Calculated properties

With MACE-MPA-0 (machine-learned potential), we obtain for a neutral oxygen monovacancy (VO) (2-fold site) in InSi2TaO8 (I-4m2, no. 119) (36-atom simulation cell, with respect to the elemental phases) a formation energy of 5.7 eV.

Calculations on a neutral zinc monovacancy (VZn) in CdZnAsCl (R3m, no. 160) (28-atom simulation cell, with respect to the elemental phases) with LDA (remark: doubtful: it includes the strain energy of another functional's geometry) yield a formation energy of 1.8 eV.

With PBE, we obtain for a neutral O vacancy in cubic BaZrO3 (Pm-3m) (40-atom cell, from the pure elements) a formation energy of 6.5 eV.

Calculations on a neutral gallium monovacancy (VGa) in InGaPSb (Pmm2, no. 25) (32-atom simulation cell, with respect to the elemental phases) with revPBE+D3(BJ) (remark: doubtful: it includes the strain energy of another functional's geometry) yield a formation energy of 2.2 eV.

Calculations on a neutral Te vacancy (site 4 of 4) in WMo3Te8 (P-6m2) (36-atom cell, from the pure elements) with PET-OMat-S (machine-learned potential) (remark: doubtful: it includes the strain energy of another functional's geometry) yield a formation energy of 2.1 eV.

Calculations on neutral hydrogen in an interstitial position (H_i) in zinc-blende InP (F-43m, no. 216) (supercell of 32 atoms, under indium-rich conditions) with PBE yield a formation energy of 1.7 eV.

With PBEsol, we obtain for a neutral oxygen monovacancy (VO) (next to 3 Fe and 1 Mg) in MgGeFe4O8 (F-43m, no. 216) (28-atom simulation cell, with respect to the elemental phases) a formation energy of 3.4 eV.

With r²SCAN+rVV10, we obtain for neutral hydrogen in an interstitial position (H_i) in C (Fmmm, no. 69) (24-atom simulation cell, with respect to the elemental phases) (remark: doubtful: it includes the strain energy of another functional's geometry) a formation energy of 1.7 eV.

With PBE, we obtain for a neutral tin-on-silicon antisite defect (SnSi) (site 11 of 11) in Sn3Ge2Si11 (Cm, no. 8) (48-atom simulation cell, with respect to the elemental phases) a formation energy of 0.0 eV.

With PBE, we obtain for a neutral Zn vacancy (site 1 of 3) in CdZn3O4 (P3m1) (32-atom cell, from the pure elements) a formation energy of 5.5 eV.

With PBEsol, we obtain for a neutral Al vacancy (6-fold site) in Pt2Al3 (P-3m1) (30-atom cell, Pt-rich) a formation energy of 0.8 eV.

Calculations on a neutral Sb-on-Ga antisite (next to 2 P and 2 Sb) in InGa2PSb2 (Imm2) (30-atom cell, from the pure elements) with PBE+D3(BJ) (remark: doubtful: it includes the strain energy of another functional's geometry) yield a formation energy of 1.2 eV.

Calculations on a neutral selenium-on-sulfur antisite defect (SeS) in TiMoS2Se2 (P-6m2, no. 187) (24-atom simulation cell, with respect to the elemental phases) with LDA (remark: doubtful: it includes the strain energy of another functional's geometry) yield a formation energy of 0.5 eV.

With PET-OMAD-S (machine-learned potential), we obtain for a neutral aluminum monovacancy (VAl) (site 1 of 4) in Al4HfZrC5 (R3m, no. 160) (33-atom simulation cell, with respect to the elemental phases) a formation energy of 6.4 eV.

Calculations on a neutral zinc monovacancy (VZn) (next to 1 Se and 3 Te) in Zn2SeTe (P3m1, no. 156) (referenced to the elemental phases, 36 atoms per supercell, biaxial ε_∥ = +3% in (0001)) with optB88-vdW (remark: doubtful: it includes the strain energy of another functional's geometry) yield a formation energy of 2.2 eV.

Calculations on a neutral N vacancy (next to 6 Hf) in Hf4TiN5 (C2/m) (30-atom cell, from the pure elements) with PET-OMat-S (machine-learned potential) yield a formation energy of 3.6 eV.

Calculations on a neutral nitrogen monovacancy (VN) in cubic Cu3N (supercell of 32 atoms, under nitrogen-rich conditions) with PBE (remark: doubtful: it includes the strain energy of another functional's geometry) yield a formation energy of 0.2 eV.

Calculations on a neutral In interstitial in InCu7O4 (C2/m) (36-atom cell, from the pure elements) with optB88-vdW (remark: doubtful: it includes the strain energy of another functional's geometry) yield a formation energy of 1.3 eV.

Calculations on a neutral oxygen monovacancy (VO) (site 2 of 8) in HfSn2GeO8 (Pm, no. 6) (24-atom simulation cell, with respect to the elemental phases) with MACE-MPA-0+D3(BJ) (machine-learned potential) yield a formation energy of 4.3 eV.

Calculations on a neutral Si vacancy (site 1 of 5) in Sn4Ge3Si5 (Cm) (36-atom cell, from the pure elements) with r²SCAN (remark: doubtful: it includes the strain energy of another functional's geometry) yield a formation energy of 1.6 eV.

With PBEsol, we obtain for a neutral platinum vacancy (VPt) in fcc Pt (27-atom simulation cell, with respect to the elemental phases) (remark: doubtful) a formation energy of 0.9 eV. Experiment gives Pt (Fm-3m) a vacancy formation energy of 1.4 eV (quenched-in resistivity).

Calculations on a neutral arsenic-on-phosphorus antisite defect (AsP) in CdTiPAs (R3m, no. 160) (biaxially strained by +1% in the (0001) plane (ordered-cell indices), supercell of 32 atoms, chemical potentials of the pure elements) with PBE (remark: doubtful: it includes the strain energy of another functional's geometry) yield a formation energy of 0.3 eV.

Calculations on a neutral tungsten monovacancy (VW) in Li2NiW2O8 (P-1, no. 2) (26-atom simulation cell, with respect to the elemental phases) with MS2 (remark: doubtful: it includes the strain energy of another functional's geometry) yield a formation energy of 13.5 eV.

Calculations on a neutral aluminum-on-boron antisite defect (AlB) in AlBN2 (R3m, no. 160) (28-atom simulation cell, with respect to the elemental phases) with PBEsol yield a formation energy of -1.2 eV.

Calculations on a neutral selenium self-interstitial (Se_i) in W3S4Se2 (P3m1, no. 156) (36-atom simulation cell, with respect to the elemental phases) with rev-vdW-DF2 yield a formation energy of 2.7 eV.

Calculations on a neutral sulfur self-interstitial (S_i) in Mo2SSe3 (P-3m1, no. 164) (36-atom simulation cell, with respect to the elemental phases) with MACE-MPA-0+D3(BJ) (machine-learned potential) yield a formation energy of 1.1 eV.

Calculations on a neutral zirconium-on-sodium antisite defect (ZrNa) (site 2 of 2) in Na3ZrF8 (Cmcm, no. 63) (24-atom simulation cell, with respect to the elemental phases) with SevenNet-l3i5 (machine-learned potential) yield a formation energy of -7.2 eV.

Calculations on a neutral silicon self-interstitial (Si_i) in Ge3Si7 (P1, no. 1) (supercell of 30 atoms, under germanium-rich conditions) with PBE yield a formation energy of 3.7 eV.

Calculations on a neutral titanium monovacancy (VTi) in TiNb2TaC4 (P2/m, no. 10) (32-atom simulation cell, with respect to the elemental phases) with optB86b-vdW (remark: doubtful: it includes the strain energy of another functional's geometry) yield a formation energy of 5.9 eV.

With PBE, we obtain for a neutral phosphorus self-interstitial (P_i) in InP3 (R-3m, no. 166) (supercell of 32 atoms, under indium-rich conditions) a formation energy of 2.1 eV.

With PET-OMat-S (machine-learned potential), we obtain for a neutral sulfur monovacancy (VS) (site 4 of 4) in SiGe3S4Se4 (P1, no. 1) (36-atom simulation cell, with respect to the elemental phases) a formation energy of 1.2 eV.

With PBEsol, we obtain for a neutral Ta vacancy in B-Ta2O5 (C2/c) (28-atom cell, Ta-rich) a formation energy of 13.3 eV.